Simulation summary

We ran DFT (r2SCAN) on intermetallic TaIrCuAl5 (space group P3m1, No. 156) and found that its E_form is -0.4 eV per atom.
When Hf2In2C (space group R-3m) is calculated with hybrid DFT (HSE06), the E_form is -0.6 eV per atom.